Computed values

| compound | space group | case | theory | calculated energy gap between occupied and unoccupied states [eV] |
|---|---|---|---|---|
| PdS4Zr2 | I4_1/amd | selenium-for-sulfur substitution, 1 in 16 | r²SCANh | 0.191 |